Compound; Space group; Method; Maximal altermagnetic spin-splitting energy [eV]; Mean altermagnetic band splitting [eV]; Energy gain of the most stable altermagnetic configuration over the lowest non-altermagnetic one [meV per magnetic atom]
MnCr2O2F4; P42/mnm, no. 136; r2SCAN+U; 0.29; 0.079; 4.2
CaMnO2; C2/c, no. 15; r2SCAN+U; 0.14; 0.028; 0.0
RbMn2I3Br2; C2, no. 5; r²SCAN; 0.14; 0.026; 0.1
ReI2Cl2; Fdd2, no. 43; r2SCAN+rVV10; 0.24; 0.044; 1.9
CoICl; I212121; r2SCAN+U+rVV10; 0.55; 0.076; 5.4
α-Cu2V2O7; -; r2SCAN+U; 0.11; 0.017; 2.2
CoMn(SeO3)2; P21/c, no. 14; r2SCAN+U; 0.18; 0.044; 1.8
orthorhombic CaVO3; -; r2SCAN+U; 0.04; 0.006; 10.1